RPBE//rev-vdW-DF2 predicts that Ir(acac)3* -> Ir(CH3C(O)CC(CH3)O)(acac)2* + H* on Ir(211), CO precoverage 5.5 per nm² (1.82 nm² cell, acac: acetylacetonate) has a transition-state energy relative to that on the clean surface, both referenced to the gas phase of 1.76 eV. r2SCAN+rVV10 with HSE06 band edges predicts that vanadium incorporated on the molybdenum sublattice in rhombohedral MoS2 (remark: this method missed its lab check) has a highest stable charge state of 0.00 e and a lowest value of q among the stable charge states of -1 e. r2SCAN+rVV10 predicts that a surface Al atom (bonded to 7 Al, and to 2 O of the adsorbate; 0.2 Å above the adsorbate-free surface's top heavy atom) beside reacted RuO4 (split into O3Ru (on Al) and O (on Al)) on bare Al(111) (coverage 0.91 per nm²) (remark: other products may be lower) has a shortest Al-Al bond distance of 2.74 angstrom, a longest Al–Al bond length of 2.99 angstrom, a shortest Al–O_ads bond distance of 1.82 angstrom and a largest Al(surface)–O(adsorbate) bond distance of 1.83 angstrom. r2SCAN+rVV10 gives the reaction N-H* + SiH2Cl2 → N-SiH2Cl* + HCl (first ligand exchange) on NH-terminated TiN(111) with NH at every N site of the next layer (0.93 nm² supercell) (remark: this method missed its lab check on barriers) an activation energy with respect to the adsorbed reactant of 0.48 eV, an ETS relative to separated reactants of 0.13 eV, a reverse barrier from an intermediate of 1.03 eV and an energetic span of the reaction path, desorption included (largest rise from any state to a later one) of 0.48 eV. HSE06 on r2SCAN geometries gives an O atom (bonded to 1 In and 2 Ga at 1.82 to 2.52 Å) in a-In-Ga-O (cation ratio In:Ga = 1:5) (non-defective cell, melt-quench realization 5) (remark: such values missed their lab check; a learned potential made the glass; the sign means little, as η is near 1) a nuclear quadrupole coupling constant C_Q of ¹⁷O of 5.84 MHz. PBEsol on r2SCAN geometries predicts that osmium diffusion by exchange with a vacancy in ZrB2 [P6/mmm, #191] (Zr-site species + V_Zr pair, chemical-potential range cut off by elemental precipitation or spontaneous vacancies, stability against other compounds not imposed) (remark: the same calculation in r2SCAN missed its lab check; may not be converged with the cell's size; diffusion in real samples may be far faster) has a Q with thermal equilibrium vacancies (Zr-rich limit) of 10.29 eV and a Q with thermal equilibrium vacancies (B-rich limit) of 7.04 eV. DFT (PBEsol) gives Mn at the Σ13 symmetric tilt grain boundary of hcp Ru with boundary plane (31-40) and tilt axis [0001] (areal solute density 1/0.83 nm⁻²) (remark: only its sign in r2SCAN was checked against measurements) a Rice-Wang ΔW_sep per solute, most favorable free-surface site on either side of the fracture (< 0 embrittling) of -0.60 eV. HISS gives an N vacancy near the SiO2/polar-GaN interfaces (5.9 Å deep in GaN from interface 2, the N-polar (000-1) face of GaN in contact with SiO2, 4-fold Ga coordinated) (remark: one site in one model; the same calculation in HSE06 missed its lab check) an effective electron correlation energy, U_eff, of the defect in charge state +1 of 2.63 eV and an effective electron correlation energy, U_eff, of the defect in charge state 0 of 0.04 eV. HSE06 on r2SCAN+rVV10 geometries predicts that scandium-doped HfO2, monoclinic P21/c polymorph, 6.25% cation-site substitution, 1.56% of O sites vacant as compensation (lattice-matched to the polar phase's (111) plane under +2% biaxial strain, own minimum-energy orientation, cation disorder from a single Hf30Sc2O63 SQS) (remark: not checked against measurements) has a highest occupied level relative to that of the polar Pca2_1 film, aligned at the anions of -0.20 eV and an E_CBM − E_CBM(polar Pca21 film), aligned at the anions of -0.08 eV. harmonic transition-state theory on RPBE//rev-vdW-DF2 gives the reaction Mo((CH3)3CN)2(N(CH3)2)2* → Mo((CH3)3CN)(N(CH3)2)2* + (CH3)3CN* on Si-terminated Mo3Si(110) (remark: the barrier may be far too high, as the path may not begin at the reactant's lowest pose; the reactant is unbound in this method, so this means little) a lg(k_fwd/s⁻¹) at 200 °C of -3.0, a lg(k_fwd/s⁻¹) at 300 °C of -0.4 and a lg(k_fwd/s⁻¹) at 400 °C of 1.5. transition-state theory on RPBE//r2SCAN+rVV10 gives the ligand transfer F* + WCl6 → Cl* + WFCl5, which hands Cl to a top Zn atom (originally bonded to 4 F and 1 O) on fluorinated hexagonal wurtzite (P6_3mc) ZnO(10-10) with 11.9 F/nm² (1.34 nm² supercell) (remark: r2SCAN+rVV10 missed its lab check on barriers; the surface is metastable, as it has a lower form; this method's largest rise lies between other states) a log10 of the gas-surface reaction rate per open site in s⁻¹ at 1 Torr and 150 °C, gas phase as the initial state of -17.7, a log10 of the gas-surface reaction rate per open site in s⁻¹ at 1 Torr and 250 °C, gas phase as the initial state of -14.2 and a log10 of the gas-surface reaction rate per open site in s⁻¹ at 1 Torr and 350 °C, gas phase as the initial state of -11.8. LAK on r2SCAN geometries predicts that In2O3 (Ia-3) doped with niobium to 4.8×10²⁰ cm⁻³ (1.56% of the indium sites) (ordered neutral dopants, site CN = 6 (O neighbors), undoped-host lattice (r2SCAN), site sym. 2, w/o SOC) (remark: not checked against measurements) has a Fermi level position above the conduction band edge of the undoped host in the rigid-band approximation (RBA) at the same electron count of 1.172 eV and a Fermi-level DOS of the undoped crystal in the rigid-band approximation (RBA) at the same electron density n of 1.6e+21 per eV per cm³. PBEsol ΔSCF on r2SCAN+rVV10 geometries predicts that an O atom (bonded to 2 Si of the surface) of reacted N2O (split into N2 (with no bond to the surface) and O (on Si)) on Si0.5Ge0.5(100) with Si–OH and Ge–H on every dimer, alternating sides along the dimer row (surface coverage 0.82 nm⁻²) (remark: not checked against measurements; one random arrangement of the alloy; other products may be lower) has an EB(O 1s) − EB(O 1s, O bonded to N in N2O gas) of -6.15 eV. rev-vdW-DF2//r2SCAN+rVV10 predicts that the reaction O(g) → O(surface) on H-passivated Ge(100)-(2×1), one H per dimer atom, with 3.1 O per nm² adsorbed (1.28 nm² supercell) (remark: r2SCAN+rVV10 missed its lab check on metals; a rebuilt layer, which a real surface needn't reach) has a coverage-averaged reaction energy, 0 → this coverage of -5.69 eV. RPBE//r2SCAN+rVV10 gives the ligand transfer F* + AlCl2(CH3) → Cl* + AlFCl(CH3), which hands Cl to a top La atom (originally bonded to 9 F) on LaF3(0001) (1.33 nm² cell) (remark: not checked against measurements) an initial-state adsorption energy E_ads (negative values indicate binding) of -0.97 eV. r2SCAN with half a core hole gives an O atom (neighbours Ga at 1.81 Å (which has 4 O), Zn at 1.89 Å (4 O), Zn at 1.93 Å (4 O)) in amorphous InGaZnO4 of low density (4.75 g/cm³) (defect-free, quenched sample 8, 1 eV broadening, energy scale calibrated to ZnO's measured peak) (remark: such values missed their lab check; a learned potential made the glass) an E_onset (O K-edge, σ = 0.25 Mb) of 532.20 eV, a centre of gravity of the oxygen K-edge X-ray absorption spectrum over 528–548 eV of 539.09 eV, a location of the 1st of 2 maxima in the O K-edge absorption cross-section of 535.8 eV and a photon energy of O K-edge absorption peak 2 of 2 of 538.2 eV. rev-vdW-DF2//r2SCAN+rVV10 predicts that the reaction Si(CH3COO)3* + CH3COOH(g) → Si(CH3COO)4* + H* (on O) at a top Si atom (originally bonded to 4 O) on a-SiO2 with 1.4 free OH/nm² (1.45 nm² supercell) (remark: not checked against measurements; a state may be metastable; another Si also takes a fifth neighbour, which the equation doesn't show; one patch of a glass that a learned potential made; the site is in a strained three-membered ring; the surface is metastable, as it has a lower form) has a ligand-uptake reaction energy of -0.64 eV. r2SCAN+rVV10 predicts that the band of the symmetric B-H stretch of BH2 bonded to B and N (2 modes per cell) at the reacting site after the step N-H* + B2H6 → N-B2H5* + H2 on β-Si3N4(0001) with 6.0 NH2/nm² and 6.0 NH/nm² (1.5 nm² surface cell) (remark: such values missed their lab check in r2SCAN+rVV10; the product may have lower forms) has a harmonic wavenumber of the lowest mode in the band of 2509 cm-1, a harmonic wavenumber of the highest mode in the band of 2524 cm-1, an ω_harm for an E-field along the surface normal of 2521 cm-1 and a harmonic frequency for in-plane polarization of 2509 cm-1. rev-vdW-DF2 gives the reaction Ti(C6H6)2* → Ti(C6H6)* + C6H6* on Si-terminated C54-TiSi2(111) precovered with 8.8 Cl per nm² (1.82 nm² cell) (remark: the layer has a lower arrangement that the search missed; the barrier may be far too high, as the path may not begin at the reactant's lowest pose; the surface itself rearranges; the layer rearranges into a higher form than its reference, and a lower one may exist; may include a further rebuilding of the surface; DFT didn't follow the whole path) a TS Ti···C distance (bond cleavage) of 2.45 angstrom, a ν_imag of the transition state (magnitude, slab frozen) of 114 cm-1, a net atomic Bader charges summed over the adsorbate in the transition state of 1.31 e and a ZPE(TS) − ZPE(reactant state) of 0.00 eV. r2SCAN meta-GGA gives substitutional hydrogen on an oxygen site, H_O, in amorphous indium hafnium zinc oxide (In:Hf:Zn = 3:1:2) (net charge -1, bond lengths: H-Zn 1.67 Å, H-Hf 2.14/2.22 Å, closest H-O contact: 2.31 Å) (remark: a learned potential made the glass; this method's wavenumbers just missed their lab check) an ω_max of H (harmonic) of 1632 cm-1 and a Bader charge on H of -0.55 e. rev-vdW-DF2 gives the CH3C(CH)N* → CH2C(CH)N* + H* step on a θ-CuAl2(101) slab with mixed Al/Cu termination (remark: the surface itself rearranges) a TS C···H distance (bond cleavage) of 1.71 angstrom, a ν_imag of the transition state (magnitude, slab frozen) of 941 cm-1, a net atomic Bader charges summed over the adsorbate in the transition state of -2.69 e and a ZPE(TS) − ZPE(reactant state) of -0.17 eV. HSE06 hybrid DFT gives interstitial H near the interface of Si2N2O on Si(001) (5.6 Å into the Si from interface 1, bonded to 2 Si at charge +1, bonded to 1 Si at charge -1) (remark: one site in one model; a metastable level; its depth differs with its charge; this method missed its lab check) an E(0/-1) − EV, with EV of Si of 0.67 eV, an EC − Et (0/-1, Si) of 0.45 eV, a (0/-1) charge transition level above the VBM of amorphous Si2N2O of 2.16 eV and a thermodynamic transition level (0/-1), energy below the conduction band minimum of amorphous Si2N2O of 2.85 eV. PBEsol on HSE06 geometries gives Pt_Mg in MgO [Fm-3m, #225] (charge +1, spin 1/2, about D4h symmetry, nucleus: O with 5 Mg at 2.02 to 2.11 Å and 1 Pt at 2.26 Å, 2.26 Å from the atom with the most spin, mean of 2 alike) an a_iso(¹⁷O) of -93.7 MHz, a uniaxial hyperfine constant b of the oxygen-17 nucleus (A∥ = a + 2b) of -26.8 MHz, a ¹⁷O quadrupole coupling constant of -3.02 MHz and a Voronoi atomic spin population ρ of 0.169 electrons. HSE06 hybrid DFT gives Sb_Mg in ordered Mg0.75Cd0.25Te [P-43m, #215] (alloy with ordered site occupancies) a dNN(Sb–Te) at q = +2 of 2.86 angstrom, a displacement of Sb from the lattice site in charge state +2 of 0.01 angstrom, a dNN(Sb–Te) at q = 0 of 2.93 angstrom, a displacement of Sb from the lattice site in charge state 0 of 0.84 angstrom, a dNN(Sb–Te) at q = -1 of 2.98 angstrom and a displacement of Sb from the lattice site in charge state -1 of 1.08 angstrom. r2SCAN meta-GGA gives an In atom (bonded to 5 O; 2.97 Å from the defect) at interstitial H (charge -1; as H on metal; nearest metals Zn at 1.7 Å, In at 2.1 Å, In at 2.2 Å, In at 3.0 Å and In at 3.0 Å) in a-In-Zn-O (cation ratio In:Zn = 2:1) (remark: such values missed their lab check, which had only other elements; a learned potential made the glass; usually not the lowest form at this charge; the sign means little, as η is near 1) a ¹¹⁵In NQCC (C_Q) of -152 MHz and an electric field gradient asymmetry parameter of 0.98. r2SCAN meta-GGA gives an extra Ag atom in amorphous Ru72B28 (relaxed from the largest voids, mean over sites) (remark: a learned potential made the glass) a QTAIM charge of Ag at the saddle point of the hop with the smallest migration barrier of -0.04 e, an atomic volume of Ag from Bader analysis, saddle point of the easiest hop of 14.2 Å³, an on-site magnetic moment of silver at the saddle point of the lowest-activation-energy hop of 0 Bohr magnetons and a dNN(Ag) at the saddle point of the lowest-barrier hop of 2.38 angstrom. RPBE//rev-vdW-DF2 predicts that (CH3)3CNH2(ad) → (CH3)3CNH(ad) + H(ad) on Cp/Mo(110) (Cp precoverage 2.3 × 10¹⁴ cm⁻²) (supercell area of 1.75 nm²) (remark: the clean surface's cell may differ in width) has a transition-state energy relative to that on the clean surface, both referenced to the gas phase of 0.85 eV. r2SCAN+rVV10 predicts that the reaction Si-C + HBr → Si-Br + H-C of one molecule with one Si-C bond in Si32C16O48H32 model of organosilicate glass (SiCOH) in which one bridge in four is CH2 (pre-reactive complex, one typical scissile bond (1.85 Å), attack at Si bearing 2 O and 2 C, leaving-group C attached to 2 H and 2 Si at 110°, 110° and 111° to the scissile bond) (remark: the glass is a bond-switching model) has a Bader effective charge of the Si being attacked of 3.03 e, a QTAIM charge of the leaving C atom of -1.44 e, a partial charge (Bader) on the molecule's Br of -0.16 e and a Bader charge on the transferred H atom of 0.18 e. G0W0@ωB97X-D3(BJ)//ωB97X-D3(BJ) gives gaseous RuH2F2 (name: difluorodihydridoruthenium) (remark: not checked against measurements) an EB of occupied level 7 (numbered from the HOMO, degenerate levels grouped) of 14.5 eV, an EB of occupied level 8 (numbered from the HOMO, degenerate levels grouped) of 14.6 eV, an EB of occupied level 9 (numbered from the HOMO, degenerate levels grouped) of 15.0 eV, an EB of occupied level 10 (numbered from the HOMO, degenerate levels grouped) of 15.0 eV, an EB of occupied level 11 (numbered from the HOMO, degenerate levels grouped) of 16.2 eV and an EB of occupied level 12 (numbered from the HOMO, degenerate levels grouped) of 16.7 eV. r2SCAN+rVV10 on rev-vdW-DF2 geometries gives an ordered monolayer of the phosphonic acid C4H11O3P (R-PO(OH)2 → RPO3H* + ½ H2, R = butyl) on pristine Pd(111) (molecules packed at 5.09 per nm², 1 to a cell) (remark: not checked against measurements; r2SCAN+rVV10's magnetism here may be an artefact) a ΔE_rxn per molecule (vs uncoated surface + gas, negative if favourable) of -1.38 eV and a surface work function prior to functionalisation of 5.34 eV. DD-PBE0 gives one H sitting in an O vacancy of amorphous In-Ge oxide having In:Ge = 5:1 (at EF = E_CBM, against ½O2 and ½H2) (remark: a learned potential made the glass; not checked against measurements; some of its traps are shallow in r2SCAN, and may ionise in a larger cell) a σ of the defect formation energy E^f over all sampled sites for q = -1 of 0.74 eV. PBEsol on HSE06 geometries predicts that the C_N-Zr_Al complex in wurtzite AlN (charge -1, spin 1/2, about Cs symmetry, nucleus: Zr with 4 N at 2.09 to 2.78 Å and 1 C at 2.14 Å, part of the defect and with the most spin) (remark: not checked against measurements) has a quadrupolar coupling constant of ⁹¹Zr of -19.5 MHz.